Relaxed structures from a DFT study of Al(C2H5)3 adsorbed on Al/Sc-terminated Al3Sc(111) precovered with 2.5 Me-amd per nm²

They can include metastable forms and reference structures, such as a clean host or a free molecule. Learned potentials proposed many of the starting structures, and made any amorphous part.

A slab (Al85C26H60N10Sc28), relaxed in rev-vdW-DF2 with the first 56 atoms held:
209
Lattice="15.3199 0 0 -7.66 13.2674 0 0 0 27.5" pbc="T T F"
Sc 0 0 6
Al 7.66 0 6
Al 2.736 0.948 6
Al 10.396 0.948 6
Sc 5.471 1.895 6
Al 13.131 1.895 6
Al 0.547 2.843 6
Al 8.207 2.843 6
Al 3.283 3.791 6
Sc 10.943 3.791 6
Al -1.641 4.738 6
Al 6.019 4.738 6
Sc 1.094 5.686 6
Al 8.754 5.686 6
Al -3.83 6.634 6
Al 3.83 6.634 6
Al -1.094 7.581 6
Sc 6.566 7.581 6
Al 1.641 8.529 6
Al 9.301 8.529 6
Sc -3.283 9.477 6
Al 4.377 9.477 6
Al -0.547 10.424 6
Al 7.113 10.424 6
Al -5.471 11.372 6
Sc 2.189 11.372 6
Al -2.736 12.32 6
Al 4.924 12.32 6
Al 6.019 0.316 8.364
Al 13.678 0.316 8.364
Al 1.094 1.264 8.364
Sc 8.754 1.264 8.364
Al 3.83 2.211 8.364
Al 11.49 2.211 8.364
Sc -1.094 3.159 8.364
Al 6.566 3.159 8.364
Al 1.641 4.107 8.364
Al 9.301 4.107 8.364
Sc 4.377 5.054 8.364
Al 12.037 5.054 8.364
Al -0.547 6.002 8.364
Al 7.113 6.002 8.364
Al 2.189 6.95 8.364
Sc 9.848 6.95 8.364
Al -2.736 7.897 8.364
Al 4.924 7.897 8.364
Sc 0 8.845 8.364
Al 7.66 8.845 8.364
Al -4.924 9.793 8.364
Al 2.736 9.793 8.364
Al -2.189 10.74 8.364
Sc 5.471 10.74 8.364
Al 0.547 11.688 8.364
Al 8.207 11.688 8.364
Sc -4.377 12.636 8.364
Al 3.283 12.636 8.364
Al 6.028 9.158 10.637
Sc 2.174 2.515 10.719
Al 9.895 2.567 10.72
Al 4.931 3.467 10.727
Sc -2.18 6.316 10.711
Al 5.447 6.281 10.687
Al 8.273 7.271 10.697
Sc 3.3 8.229 10.731
Al 1.116 10.107 10.741
Al -3.803 11.013 10.739
Al 6.6 12.043 10.712
Al 1.646 12.916 10.71
Al 4.407 0.603 10.767
Sc 12.025 0.606 10.751
Al -0.58 1.576 10.767
Al 12.623 3.466 10.82
Al -0.019 4.434 10.773
Al 2.747 5.372 10.764
Al 10.424 5.386 10.812
Al 0.548 7.275 10.78
Al -4.365 8.2 10.786
Al -1.598 9.138 10.809
Sc 8.767 10.132 10.758
Al 3.917 11.04 10.797
Al -5.986 12.942 10.836
Al 7.21 1.558 10.85
Sc 7.699 4.437 10.857
Sc -1.108 11.97 10.87
Al 10.294 1.031 12.942
Sc 6.575 7.581 12.882
Al 6.901 10.385 12.935
Al 0.408 2.913 12.994
Al 3.333 3.803 13.044
Al 5.896 4.844 13.048
Al 1.599 8.559 13.041
Al 2.729 0.956 13.128
Sc 5.454 1.89 13.133
Al 3.89 6.598 13.077
Al -1.09 7.578 13.147
Al 9.308 8.51 13.072
Sc 2.338 11.377 13.125
Sc 0.021 0.007 13.19
Al 13.151 1.887 13.239
Al -3.822 6.658 13.177
Al -5.407 11.399 13.232
Al 0.172 13.168 13.168
Al 8.211 2.815 13.272
Sc 10.911 3.813 13.331
Al -1.664 4.772 13.289
Sc 1.099 5.682 13.269
Al 4.405 9.32 13.305
Sc -3.252 9.502 13.265
Al 5.01 12.332 13.252
Al -2.79 12.37 13.286
Al 8.782 5.801 13.396
Al -0.408 10.342 13.494
N 5.485 0.282 14.747
N 7.008 2.223 14.672
C 6.911 0.732 14.835
N 1.76 0.894 14.926
N -6.544 11.921 14.908
H 2.042 4.996 15.103
H 8.315 9.886 15.146
N 3.719 11.788 15.05
H 10.613 0.461 15.2
H 2.745 2.713 15.28
N 8.662 5.765 15.349
H 1.517 6.692 15.325
H 7.586 7.55 15.332
N 4.239 9.536 15.28
N 10.121 3.989 15.427
N -2.794 9.897 15.424
H -4.819 9.401 15.518
H 1.55 9.791 15.529
N -0.501 10.169 15.454
C -6.491 13.12 15.547
H 11.552 2.478 15.636
H 6.725 4.103 15.576
H 4.393 7.476 15.579
C 1.385 5.657 15.733
C 8.188 10.827 15.699
C 1.983 2.086 15.767
C 6.581 3.038 15.816
Al -0.615 5.179 15.821
C 4.134 10.737 15.82
H -3.898 12.99 15.811
C 3.514 13.021 15.823
H 1.074 2.689 15.899
H 7.105 10.969 15.857
C 4.763 0.128 16.018
C 7.83 6.735 16.041
H 12.124 0.25 16.099
C 7.617 0.267 16.101
H 8.653 0.626 16.088
H 5.508 2.909 16.053
C 9.306 4.831 16.061
C -1.671 10.079 16.111
H -0.039 12.439 16.15
H -0.911 2.554 16.218
C 10.767 2.966 16.238
H -1.479 7.593 16.196
C 4.507 8.401 16.162
C -4.027 9.765 16.192
C 0.721 9.976 16.231
H 6.877 6.303 16.403
H -3.606 6.296 16.46
H 4.641 1.074 16.574
H 10.056 2.184 16.564
H 5.538 8.412 16.56
H -4.366 10.731 16.612
H 7.162 2.813 16.73
H 8.689 10.72 16.676
H -2.389 12.681 16.688
H 2.916 12.843 16.732
H 2.383 1.796 16.752
C -1.062 3.476 16.807
C -1.489 6.686 16.822
H 0.996 10.853 16.849
C 0.607 0.007 16.937
H 13.163 3.559 16.882
H 8.349 7.213 16.891
H 0.65 9.094 16.892
H 7.143 0.648 17.025
H 3.802 8.37 17.009
H -3.938 9.03 17.008
H 0.301 1.037 17.136
H 11.259 3.382 17.13
C 2.041 5.635 17.121
H 3.103 5.942 17.085
H 7.396 12.628 17.087
C -2.914 6.407 17.313
C 4.477 10.948 17.276
H 4.937 11.931 17.436
H 2.012 4.628 17.563
C 9.099 4.754 17.555
C -1.681 10.171 17.62
H 5.166 10.177 17.639
H -0.83 6.9 17.69
H -6.295 12.991 17.69
H 8.105 5.114 17.843
H 1.523 6.308 17.823
H 9.208 3.728 17.925
H -2.964 5.471 17.897
H 3.573 10.908 17.907
H -3.323 7.203 17.966
H -2.614 10.616 17.986
H -0.844 10.778 17.987
H 9.849 5.375 18.073
H -1.591 9.165 18.064
H 0.576 3.13 18.248
C -0.507 3.336 18.234
H -0.993 2.523 18.808
H -0.651 4.262 18.815

A slab (Al85C26H60N10Sc28), relaxed in rev-vdW-DF2 with the first 56 atoms held:
209
Lattice="15.3199 0 0 -7.66 13.2674 0 0 0 27.5" pbc="T T F"
Sc 0 0 6
Al 7.66 0 6
Al 2.736 0.948 6
Al 10.396 0.948 6
Sc 5.471 1.895 6
Al 13.131 1.895 6
Al 0.547 2.843 6
Al 8.207 2.843 6
Al 3.283 3.791 6
Sc 10.943 3.791 6
Al -1.641 4.738 6
Al 6.019 4.738 6
Sc 1.094 5.686 6
Al 8.754 5.686 6
Al -3.83 6.634 6
Al 3.83 6.634 6
Al -1.094 7.581 6
Sc 6.566 7.581 6
Al 1.641 8.529 6
Al 9.301 8.529 6
Sc -3.283 9.477 6
Al 4.377 9.477 6
Al -0.547 10.424 6
Al 7.113 10.424 6
Al -5.471 11.372 6
Sc 2.189 11.372 6
Al -2.736 12.32 6
Al 4.924 12.32 6
Al 6.019 0.316 8.364
Al 13.678 0.316 8.364
Al 1.094 1.264 8.364
Sc 8.754 1.264 8.364
Al 3.83 2.211 8.364
Al 11.49 2.211 8.364
Sc -1.094 3.159 8.364
Al 6.566 3.159 8.364
Al 1.641 4.107 8.364
Al 9.301 4.107 8.364
Sc 4.377 5.054 8.364
Al 12.037 5.054 8.364
Al -0.547 6.002 8.364
Al 7.113 6.002 8.364
Al 2.189 6.95 8.364
Sc 9.848 6.95 8.364
Al -2.736 7.897 8.364
Al 4.924 7.897 8.364
Sc 0 8.845 8.364
Al 7.66 8.845 8.364
Al -4.924 9.793 8.364
Al 2.736 9.793 8.364
Al -2.189 10.74 8.364
Sc 5.471 10.74 8.364
Al 0.547 11.688 8.364
Al 8.207 11.688 8.364
Sc -4.377 12.636 8.364
Al 3.283 12.636 8.364
Al 4.324 0.62 10.714
Al -0.563 1.583 10.695
Al 7.095 1.568 10.692
Al 4.925 3.536 10.712
Al 12.538 3.463 10.716
Al 2.747 5.382 10.718
Sc -2.134 6.321 10.712
Al 8.173 7.271 10.742
Al -4.334 8.2 10.735
Sc 3.327 8.231 10.727
Al -1.641 9.172 10.735
Al 1.088 10.115 10.731
Al 3.798 11.092 10.745
Al 6.556 12.018 10.712
Al 1.593 12.946 10.745
Al -5.986 12.955 10.735
Sc 2.182 2.535 10.758
Al 9.799 2.475 10.827
Al -0.031 4.358 10.829
Sc 7.684 4.436 10.752
Al 10.385 5.427 10.8
Al 5.498 6.31 10.79
Al 0.549 7.322 10.79
Sc 8.75 10.097 10.802
Al -3.858 11.058 10.767
Sc -1.149 12.001 10.839
Sc 12.011 0.612 10.877
Al 6.013 9.229 10.88
Sc 5.426 1.903 12.941
Sc 0.04 0.038 12.977
Al 3.842 6.52 13.042
Al -3.749 6.653 13.045
Al 9.404 8.311 13.013
Al 1.696 8.623 13.009
Al 7.639 0.105 13.116
Al 13.29 1.971 13.053
Al 8.03 2.812 13.096
Al 3.432 3.827 13.057
Al -1.763 4.687 13.092
Sc 1.104 5.696 13.115
Al -0.519 10.268 13.087
Al -5.45 11.482 13.125
Sc 10.844 3.807 13.164
Sc 6.543 7.671 13.242
Sc -3.283 9.502 13.238
Al 4.377 9.619 13.187
Sc 2.16 11.429 13.234
Al 2.751 0.974 13.275
Al 10.296 0.965 13.295
Al 0.557 2.79 13.347
Al 5.999 4.767 13.268
Al -1.084 7.591 13.282
Al 7.11 10.569 13.274
Al 8.647 5.705 13.383
Al 4.96 12.338 13.48
Al -2.75 12.386 13.525
N 10.378 2.305 14.718
N 0.605 4.216 14.687
N -0.241 6.534 14.704
C 9.151 3.166 14.817
N 9.515 4.617 14.765
C -0.613 5.088 14.792
N 4.935 8.75 14.963
N 7.178 9.387 14.962
H 9.135 10.124 15.219
H 2.876 8.486 15.261
N -3.13 9.903 15.432
N 2.616 11.596 15.417
N 4.816 12.317 15.443
H 0.556 11.206 15.493
N -2.49 12.131 15.45
H 5.495 0.927 15.561
H 2.301 3.411 15.62
H -3.84 7.942 15.559
C 6.128 8.811 15.594
H 6.704 13.218 15.565
H 12.079 1.561 15.7
H 0.286 8.301 15.711
H 10.078 6.351 15.8
C 3.813 8.28 15.794
C 8.395 9.535 15.779
C 1.414 4.011 15.885
C 0.185 7.225 15.93
H 8.007 1.728 15.954
C 11.125 2.049 15.954
C 8.27 2.796 16.007
H 7.337 3.381 15.998
H -1.741 3.684 15.989
C -1.465 4.749 16.01
H -2.389 5.35 16.01
C 9.823 5.304 16.026
H 3.858 7.196 15.993
H 8.857 8.562 16.016
C -2.712 10.978 16.101
C 3.724 11.889 16.098
C 5.552 0.045 16.22
C -3.418 8.709 16.224
C 1.413 11.276 16.185
C 5.994 12.684 16.221
H 1.769 4.95 16.34
H 1.161 6.877 16.314
H 1.951 0.332 16.441
H 11.361 2.972 16.505
H 10.572 1.376 16.638
H 10.68 4.868 16.567
H 6.529 11.81 16.636
H -1.069 13.259 16.594
H 0.829 3.45 16.659
H 8.954 5.312 16.712
H -0.554 7.116 16.745
H -2.514 8.268 16.685
H 8.179 10.077 16.715
H 1.48 10.302 16.71
H 3.779 8.828 16.75
H 4.151 2.54 16.893
H 4.062 5.046 16.94
H 1.165 12.059 16.925
H 8.779 2.974 16.973
H -0.935 4.943 16.961
C 6.283 8.228 16.977
H -4.154 8.9 17.028
H 13.417 0.103 17.053
H 4.875 0.238 17.066
H 5.625 7.365 17.12
H 7.311 7.901 17.163
C 1.844 0.018 17.493
H 5.649 4.514 17.505
H -6.403 12.349 17.487
C -2.468 10.884 17.59
C 3.781 11.755 17.603
C 4.572 4.493 17.746
H 6.025 8.978 17.747
H -1.917 9.963 17.827
H -4.805 13.025 17.849
C 4.025 3.059 17.861
H 4.756 11.366 17.926
H 0.173 1.311 18.023
H 3 11.093 17.989
H -1.899 11.733 17.978
H -3.423 10.836 18.139
H 3.655 12.739 18.088
C 1.208 1.112 18.364
Al 2.147 2.858 18.465
H 4.653 2.482 18.57
H 4.43 5.066 18.677
H 1.368 5.257 18.91
H -0.816 3.905 19.055
H 1.084 0.744 19.402
C 1.296 4.321 19.497
C -0.161 4.077 19.924
H 1.919 4.514 20.392
H -0.588 4.924 20.486
H -0.25 3.186 20.565

A slab (Al85C26H60N10Sc28), relaxed in rev-vdW-DF2 with the first 56 atoms held:
209
Lattice="15.3199 0 0 -7.66 13.2674 0 0 0 27.5" pbc="T T F"
Sc 0 0 6
Al 7.66 0 6
Al 2.736 0.948 6
Al 10.396 0.948 6
Sc 5.471 1.895 6
Al 13.131 1.895 6
Al 0.547 2.843 6
Al 8.207 2.843 6
Al 3.283 3.791 6
Sc 10.943 3.791 6
Al -1.641 4.738 6
Al 6.019 4.738 6
Sc 1.094 5.686 6
Al 8.754 5.686 6
Al -3.83 6.634 6
Al 3.83 6.634 6
Al -1.094 7.581 6
Sc 6.566 7.581 6
Al 1.641 8.529 6
Al 9.301 8.529 6
Sc -3.283 9.477 6
Al 4.377 9.477 6
Al -0.547 10.424 6
Al 7.113 10.424 6
Al -5.471 11.372 6
Sc 2.189 11.372 6
Al -2.736 12.32 6
Al 4.924 12.32 6
Al 6.019 0.316 8.364
Al 13.678 0.316 8.364
Al 1.094 1.264 8.364
Sc 8.754 1.264 8.364
Al 3.83 2.211 8.364
Al 11.49 2.211 8.364
Sc -1.094 3.159 8.364
Al 6.566 3.159 8.364
Al 1.641 4.107 8.364
Al 9.301 4.107 8.364
Sc 4.377 5.054 8.364
Al 12.037 5.054 8.364
Al -0.547 6.002 8.364
Al 7.113 6.002 8.364
Al 2.189 6.95 8.364
Sc 9.848 6.95 8.364
Al -2.736 7.897 8.364
Al 4.924 7.897 8.364
Sc 0 8.845 8.364
Al 7.66 8.845 8.364
Al -4.924 9.793 8.364
Al 2.736 9.793 8.364
Al -2.189 10.74 8.364
Sc 5.471 10.74 8.364
Al 0.547 11.688 8.364
Al 8.207 11.688 8.364
Sc -4.377 12.636 8.364
Al 3.283 12.636 8.364
Al 4.366 0.597 10.7
Sc 12.065 0.648 10.719
Al 7.102 1.567 10.734
Sc 2.176 2.537 10.737
Sc -2.15 6.322 10.702
Al 8.184 7.249 10.748
Al -4.34 8.22 10.735
Al 1.093 10.086 10.699
Sc 8.742 10.086 10.711
Al 3.854 11.062 10.666
Al 6.582 12.026 10.748
Al -6.031 12.933 10.749
Al 1.63 13.003 10.695
Al 9.853 2.532 10.786
Al 4.926 3.481 10.757
Al 12.575 3.514 10.751
Al 0.001 4.459 10.778
Al 2.757 5.393 10.779
Al 10.382 5.416 10.813
Al 5.488 6.325 10.798
Al 0.553 7.305 10.806
Sc 3.307 8.236 10.8
Al -1.612 9.148 10.807
Al 6.011 9.214 10.809
Al -3.857 11.07 10.765
Sc -1.083 11.97 10.785
Al -0.565 1.65 10.88
Sc 7.664 4.401 10.963
Al 2.781 0.821 12.949
Sc 2.171 11.394 12.909
Al 10.427 0.94 13.038
Al 3.322 3.837 13.018
Al -3.729 6.703 13.028
Al 9.366 8.429 12.995
Al 4.878 12.16 12.983
Al -2.853 12.32 13.025
Al 7.734 0.036 13.076
Al 3.93 6.614 13.145
Al 7.101 10.54 13.14
Sc 15.263 0.079 13.21
Sc 5.439 1.853 13.187
Al 0.524 2.94 13.227
Sc 10.903 3.861 13.18
Sc 1.12 5.721 13.201
Al 1.545 8.625 13.158
Al -5.551 11.425 13.166
Al 13.072 2.035 13.273
Al 8.18 2.727 13.307
Al -1.621 4.76 13.269
Al -1.082 7.597 13.323
Sc 6.604 7.684 13.255
Sc -3.292 9.527 13.264
Al 8.749 5.748 13.357
Al 4.302 9.507 13.406
Al 5.955 4.762 13.578
Al -0.518 10.494 13.553
N 13.733 1.009 14.939
N 0.627 1.744 14.912
H 2.231 5.202 14.99
N 9.721 5.005 15.076
H 11.704 0.557 15.242
H 2.561 2.541 15.169
N 8.792 2.866 15.218
H 10.369 6.993 15.282
N 5.408 2.162 15.398
N 6.575 8.651 15.357
H -5.029 9.489 15.378
N 4.416 9.481 15.367
N -3.036 10.095 15.408
H 5.291 0.072 15.471
H 7.865 1.025 15.514
C -0.38 1.101 15.55
N 5.963 4.416 15.516
H 8.532 7.955 15.54
H 2.396 9.937 15.486
N -0.853 10.848 15.469
H 1.034 11.73 15.596
C 1.846 1.911 15.717
H 6.951 6.22 15.749
C 12.655 0.475 15.787
C 9.485 3.858 15.771
C 1.579 5.552 15.834
Al -0.453 5.859 15.796
H 2.337 0.944 15.912
C 10.347 6.071 15.878
C 8.575 1.676 16.038
C 5.567 9.248 16.004
H 5.143 12.677 16.032
C 5.583 3.276 16.112
H -1.134 3.352 16.1
H 11.391 5.838 16.132
H 2.096 7.661 16.111
C 7.81 8.53 16.13
C -4.319 9.944 16.087
C 3.298 10.05 16.106
C -2.013 10.588 16.098
C 5.21 0.93 16.158
H 9.502 1.094 16.191
H 8.266 9.513 16.344
H 3.426 11.131 16.315
C 0.242 11.377 16.274
C 6.38 5.519 16.371
H -4.759 10.917 16.381
H 1.592 4.644 16.468
H 3.437 6.561 16.456
C 2.341 6.681 16.544
H 4.22 0.861 16.644
H -2.442 4.37 16.646
H -0.548 8.389 16.55
H 12.571 1.065 16.717
H 1.617 2.41 16.674
C -1.343 4.263 16.681
H 5.534 6.086 16.804
H 9.778 6.271 16.803
H -2.949 7.703 16.787
C -0.151 0.496 16.913
H 5.977 0.8 16.943
H 0.673 10.614 16.95
H -0.063 12.243 16.886
H 0.86 0.084 16.997
H 8.15 1.934 17.023
C -0.808 7.426 17.019
H -4.274 9.285 16.971
H 7.664 8.003 17.092
H 3.103 9.525 17.055
H 6.802 12.957 17.124
C 10.009 3.687 17.18
H 7.039 5.186 17.193
H 10.388 2.668 17.328
H 10.813 4.384 17.421
C 5.749 9.703 17.435
H 6.699 10.248 17.543
C 5.347 3.28 17.608
H 2.09 6.725 17.617
C -2.23 7.467 17.583
C -2.118 10.898 17.573
H -0.269 1.267 17.695
H -2.033 11.982 17.748
H -0.087 7.289 17.85
H 4.94 10.357 17.773
H 4.612 2.519 17.896
H 9.195 3.842 17.91
H 4.977 4.257 17.942
H -2.529 6.495 18.01
H -3.062 10.559 18.005
C -0.884 4.08 18.138
H 5.798 8.841 18.121
H -1.296 10.416 18.121
H 6.274 3.069 18.171
H 0.202 3.889 18.201
H -2.368 8.215 18.386
H -1.386 3.237 18.653
H -1.073 4.978 18.748

A slab (Al85C26H60N10Sc28), relaxed in rev-vdW-DF2 with the first 56 atoms held:
209
Lattice="15.3199 0 0 -7.66 13.2674 0 0 0 27.5" pbc="T T F"
Sc 0 0 6
Al 7.66 0 6
Al 2.736 0.948 6
Al 10.396 0.948 6
Sc 5.471 1.895 6
Al 13.131 1.895 6
Al 0.547 2.843 6
Al 8.207 2.843 6
Al 3.283 3.791 6
Sc 10.943 3.791 6
Al -1.641 4.738 6
Al 6.019 4.738 6
Sc 1.094 5.686 6
Al 8.754 5.686 6
Al -3.83 6.634 6
Al 3.83 6.634 6
Al -1.094 7.581 6
Sc 6.566 7.581 6
Al 1.641 8.529 6
Al 9.301 8.529 6
Sc -3.283 9.477 6
Al 4.377 9.477 6
Al -0.547 10.424 6
Al 7.113 10.424 6
Al -5.471 11.372 6
Sc 2.189 11.372 6
Al -2.736 12.32 6
Al 4.924 12.32 6
Al 6.019 0.316 8.364
Al 13.678 0.316 8.364
Al 1.094 1.264 8.364
Sc 8.754 1.264 8.364
Al 3.83 2.211 8.364
Al 11.49 2.211 8.364
Sc -1.094 3.159 8.364
Al 6.566 3.159 8.364
Al 1.641 4.107 8.364
Al 9.301 4.107 8.364
Sc 4.377 5.054 8.364
Al 12.037 5.054 8.364
Al -0.547 6.002 8.364
Al 7.113 6.002 8.364
Al 2.189 6.95 8.364
Sc 9.848 6.95 8.364
Al -2.736 7.897 8.364
Al 4.924 7.897 8.364
Sc 0 8.845 8.364
Al 7.66 8.845 8.364
Al -4.924 9.793 8.364
Al 2.736 9.793 8.364
Al -2.189 10.74 8.364
Sc 5.471 10.74 8.364
Al 0.547 11.688 8.364
Al 8.207 11.688 8.364
Sc -4.377 12.636 8.364
Al 3.283 12.636 8.364
Sc 12.07 0.637 10.648
Al -0.571 1.619 10.703
Sc 7.658 4.418 10.748
Al 0.524 7.254 10.731
Al -4.435 8.199 10.686
Al -1.634 9.142 10.677
Al 6.057 9.13 10.729
Al -3.857 11.084 10.696
Al 3.854 11.076 10.736
Al 6.549 11.951 10.724
Al -5.996 12.954 10.707
Al 4.358 0.641 10.794
Al 7.098 1.597 10.758
Sc 2.147 2.539 10.784
Al 9.851 2.524 10.758
Al 4.905 3.507 10.836
Al 12.593 3.479 10.764
Al -0.016 4.441 10.752
Al 2.729 5.376 10.785
Al 10.371 5.376 10.809
Sc -2.238 6.326 10.807
Al 5.455 6.298 10.787
Al 8.204 7.259 10.824
Sc 3.284 8.231 10.76
Al 1.055 10.069 10.826
Sc -1.098 12.021 10.761
Al 1.639 12.99 10.777
Sc 8.759 10.112 11.207
Sc -3.346 9.426 12.909
Sc 7.666 13.251 12.925
Al 10.47 0.975 12.998
Al -1.569 4.634 13.04
Al -1.046 7.675 13.046
Al 4.571 9.57 12.996
Al 2.679 0.869 13.107
Al 13.227 1.861 13.114
Al 3.814 6.567 13.092
Al -0.715 10.37 13.108
Sc 2.22 11.391 13.119
Al -2.86 12.194 13.077
Al 4.959 12.373 13.112
Al 8.247 2.757 13.152
Al 3.336 3.814 13.17
Al 8.79 5.666 13.167
Al 1.62 8.546 13.233
Al 0.082 13.264 13.19
Sc 5.476 1.834 13.295
Sc 10.989 3.763 13.252
Al 6.037 4.681 13.295
Sc 1.1 5.678 13.278
Sc 6.572 7.564 13.303
Al 0.527 2.789 13.492
Al -3.729 6.638 13.575
Al 7.084 10.486 13.629
Al 9.394 8.384 13.707
Al -5.444 11.377 13.653
N 1.661 9.893 14.66
N 0.797 12.21 14.673
C 0.435 10.763 14.783
H 6.28 0.798 15.12
H 4.529 1.176 15.24
N 0.671 2.951 15.44
N 11.404 4.02 15.413
N -3.184 6.218 15.438
H 4.841 7.195 15.408
H 0.575 0.873 15.527
H 10.66 2.067 15.495
N 1.021 5.238 15.456
H 1.415 7.286 15.522
N 6.851 7.783 15.479
N 7.222 11.043 15.534
H -2.416 8.157 15.569
N 9.066 8.413 15.641
H 3.304 9.019 15.636
N -5.835 11.614 15.586
H 8.911 0.729 15.69
C 5.531 1.421 15.677
H 5.229 10.444 15.657
Al 5.956 3.454 15.792
H -3.79 11.97 15.765
H -4.317 9.141 15.899
C 2.47 9.699 15.871
C 1.242 12.913 15.887
H -0.635 9.359 16.025
C -0.391 10.431 16.023
H -1.334 11.001 16.017
C 11.195 2.772 16.148
H 8.439 2.934 16.115
C 0.836 4.099 16.119
C 11.954 5.04 16.062
H -1.291 6.909 16.114
C -2.353 7.208 16.118
C 0.454 1.733 16.204
H 8.544 5.472 16.15
C 1.352 6.437 16.219
C 5.613 7.423 16.164
C 7.903 8.099 16.229
C 8.289 11.537 16.182
H 2.262 12.633 16.21
H 3.964 5.075 16.312
H 2.906 10.639 16.25
C 5.955 11.002 16.262
H 12.149 2.28 16.419
H 5.529 12.01 16.43
C -4.704 12.126 16.357
C 10.185 8.737 16.512
H -0.563 1.676 16.64
H -4.782 13.209 16.555
H 3.577 3.405 16.657
C 7.733 3.522 16.729
H 2.329 6.354 16.729
H 1.89 9.244 16.695
H 0.554 12.743 16.734
C 4.364 4.173 16.802
H 5.725 6.513 16.774
H 5.215 8.237 16.797
H 1.19 1.611 17.017
H 0.588 6.71 16.97
H 10.56 7.845 17.041
H 0.135 10.656 16.969
C 5.526 0.907 17.122
H 10.579 2.907 17.054
C 8.344 4.882 17.061
H -2.658 7.404 17.16
H 6.048 10.492 17.236
H -2.283 13.082 17.179
H -5.387 9.503 17.264
H -4.571 11.599 17.317
C 12.424 4.911 17.493
H 6.475 1.128 17.632
C 0.811 4.049 17.629
H 9.302 4.808 17.613
H -1.829 5.165 17.566
C 8.101 12.035 17.599
H 4.722 1.382 17.708
H 7.605 2.946 17.668
H 7.662 5.469 17.694
C 7.83 8.128 17.738
H 7.213 12.679 17.659
H 12.283 3.904 17.893
H -0.06 3.479 17.984
H 1.712 3.541 18.007
H -6.359 12.602 17.962
H 0.782 5.044 18.081
H 11.88 5.615 18.144
H 6.884 7.742 18.124
H 7.954 9.158 18.107
H 8.646 7.536 18.175
C 4.578 4.426 18.302
H 7.928 11.201 18.297
H 5.354 5.188 18.483
H 4.915 3.518 18.829
H 3.666 4.779 18.822
